| Formula | Space group | System | Method | Remark | Result |
|---|---|---|---|---|---|
| C₂₂H₃ | P1̄, No. 2 | - | r²SCAN+rVV10 | - | bulk modulus 135 GPa |
| PtSnS (platinum tin sulfide) | P2₁3, No. 198 | (210) surface plane | DFT (r2SCAN) | - | surface energy 1.06 J/m² |
| Cu₂MgO₄ (copper magnesium oxide) | I4₁/a, No. 88 | element: Mg | r²SCAN+U, harmonic | - | root-mean-square displacement of Mg along one axis at 298 K by r2SCAN+U 0.094 Å |
| In₂TiO₅ (indium titanium oxide) | Pnma, No. 62 | (101) surface plane | DFT (r2SCAN) | - | surface energy 0.93 J/m² |
| Ru₂ZrSb (ruthenium zirconium antimonide) | I4/mmm, No. 139 | - | DFT (r2SCAN) | - | volume 16.8 Å³ per atom |
| LiVS₂ (lithium vanadium sulfide) | C2/m, No. 12 | - | DFT (r2SCAN) | - | net moment 0.00 μB per atom |
| Th3P4-type Ti3N4 | I-43d | carriers: electrons | PBEsol, with HSE06's band energies | - | electron mobility from full matrix elements, along the best axis 420 cm²/(V s); weighted electron mobility, the mobility times the density-of-states mass to the power 3/2 250 cm²/(V s); momentum relaxation time of electrons 110 fs; size of the Seebeck coefficient with 10¹⁸ electrons per cm³, by that model 390 μV/K; acoustic phonons' share of the electrons' resistance, to the nearest 5% 10 %; electrons' density-of-states mass on HSE06's bands 0.70 mₑ |
| MgHgSn₂P₄ (magnesium mercury tin phosphide) | I4̄, No. 82 | - | r²SCAN+rVV10 | - | energy of formation -0.20 eV per atom |
| spinel MgZr₂S₄ | - | - | DFT (r2SCAN) | - | bulk modulus 87 GPa |
| Li3Mn4As4 | P-42m | - | DFT (r2SCAN) | - | volume 19.4 Å³ per atom |
| Sc₈ZrN₆ (scandium zirconium nitride) | R3̄, No. 148 | - | DFT (r2SCAN) | - | volume 14.2 Å³ per atom |
| Sc3BN | Cmcm | - | DFT (r2SCAN) | - | volume 14.7 Å³ per atom |
| Cs2BaCdBiAs | Pmc21 | - | HSE06 with spin-orbit coupling | - | band gap with spin-orbit coupling in HSE06 0.38 eV; spin splitting at the valence edge in HSE06 65 meV; linear coefficient of the valence edge's spin splitting in HSE06 1.99 eV Å; share of Rashba's pattern in the valence edge's spins in HSE06 50 %; share of the valence edge's spins on one axis in HSE06 100 %; overall share of the valence edge's spins on one axis in HSE06 100 % |
| Os₂IrB₆ (osmium iridium boride) | Pmmn, No. 59 | - | time-dependent r²SCAN | - | main peak of electron energy loss by TDDFT 28.3 eV |
| W₆O₁₅N | Pm, No. 6 | - | DFT (r2SCAN) | - | volume 13.4 Å³ per atom |
| YBi₇Au₄O₁₈ (yttrium bismuth gold oxide) | P1, No. 1 | - | DFT (r2SCAN) | - | net moment 0.00 μB per atom |
| Sc-Rh-In compound Sc₃Rh₄In | Im3̄m, No. 229 | - | DFT (r2SCAN) | - | density 8.39 g/cm³; energy above competing phases -7 meV/atom; cohesive energy 5.54 eV/atom; states at Fermi level 0.23 per eV per atom |
| Li₃Nd₂(BO₃)₃ (100) surface | P2₁/c, No. 14 | - | r²SCAN+rVV10 | 4f levels left out | ionization potential 5.13 eV |
| LaZnO₂F (120) surface | Pnma, No. 62 | - | DFT (r2SCAN) | - | surface energy 0.76 J/m² |
| Cu₂ZnSiSeS₃ | Cm, No. 8 | - | hybrid DFT (HSE06) | - | energy of formation -0.66 eV per atom |
| NbB₂ (niobium boride) | I4₁/amd, No. 141 | - | DFT (r2SCAN) | - | volume 9.2 Å³ per atom |
| BeSiP2 | I-42d | - | HSE06 with spin-orbit coupling, on the junction's k-mesh | - | calculated band gap of the junction's crystal, with spin-orbit coupling 1.85 eV |
| NOF₃ | R3m, No. 160 | - | BSE on r²SCAN | - | linear dichroism of the F K edge 3.19 Mb; depth of the F K edge's first peak under the conduction band by the Bethe-Salpeter equation 7.5 eV |
| AuGaSe₂ (gold gallium selenide) | Ibam, No. 72 | - | r²SCAN+rVV10 | - | net moment 0.00 μB per atom |